{"compound": "Cr1 O8 V1 W2", "space_group": "#65", "method": "r2SCAN+U fit to orders", "spin stiffness D (fit to magnetic orderings) [meV Å²]": 101}